Computed values

[DD-r2SCAN] HfSiO4 in I41/amd, Al on Si's site next to F on O's site, in its lowest form at each charge (remark: not checked against measurements): lowest principal value of the force dipole tensor at defect charge q = 0 (positive when it dilates the crystal) = 2.3 eV, intermediate principal elastic dipole component, charge 0 (sign convention: positive = expansive) = 6.4 eV, largest principal value of the elastic dipole tensor in charge state 0 (positive for lattice expansion) = 12.3 eV
[HISS] missing C atom near the SiO2/4H-SiC(11-20) interface, 0.7 Å into the 4H-SiC from interface 1, at a site bonded to 4 Si, Fermi level at the VBM of 4H-SiC, against graphite (remark: one site in one model; includes a wider rearrangement of the stack; not converged with the cell's size; not checked against measurements): formation energy of the defect with charge q = +2 = -0.54 eV
[r2SCAN + transition-state theory with a kT/h prefactor] V_O near the Al2SiO5/GaN(0001) interface, 3.0 Å into the amorphous Al2SiO5 from interface 1, the Ga face, (0001), of GaN against Al2SiO5, total charge +1, reaction: H in the O vacancy → the vacancy + H on a nearby anion (remark: one path at one site in one model; not checked against measurements): order of magnitude, log10(k/s⁻¹), of the forward rate with zero-point vibrational energy correction at 125 °C = -11.4, order of magnitude, log10(k/s⁻¹), of the forward rate with zero-point vibrational energy correction at 400 °C = -1.3
[a mean-field microkinetic model on rev-vdW-DF2 (worse than guessing on published processes)] thermal atomic layer deposition of NiAl on Al-terminated NiAl(100) using Ni(CH2CHCH2)2 followed by Al(CH3CH(CH2)CH3)3, doses: 10 Pa for 2 s then 100 Pa for 10 s, with 5 s purges (remark: this model missed its lab check; growth from the precursor alone may be false; the model has no sink for the precursor's carbon, so any that stays limits growth; no growth of NiAl, with solid C favoured; that may be false, as this functional puts deposition too far uphill; the co-reactant alone keeps depositing its own metal): net GPC (Al, 400 °C) = 0.00 atoms/nm², net GPC (Ni, 400 °C) = 0.00 atoms/nm²